First-principles data

formula; case; method; dipole moment at a separation of 0.7 Å [D]; dipole moment at a separation of 0.8 Å [D]; dipole moment at a separation of 0.9 Å [D]; dipole moment at a separation of 1 Å [D]; dipole moment at a separation of 1.1 Å [D]; dipole moment at a separation of 1.2 Å [D]
an isolated pair of neutral Cr and Bi atoms; lowest electronic state found, positive if the Bi end is positive; scalar-relativistic r²SCAN; 1.74; 2.14; -2.29; -3.26; -3.26; -1.33